1. α-cristobalite SiO$_{2}$(101) slab bearing 4.9 single silanols (≡Si-OH) per square nanometer of surface, band of the bend of OH bonded to Ir and Si (one mode per cell) at the reacting site after the step O-H* + Ir(EtCp)(cod) → O-Ir(cod)* + EtCpH (cod = 1,5-cyclooctadiene), supercell cross-section 1.6 nm²: r2SCAN+rVV10 (remark: such values missed their lab check in r2SCAN+rVV10; the product may have lower forms) harmonic normal-mode frequency 1051 cm⁻¹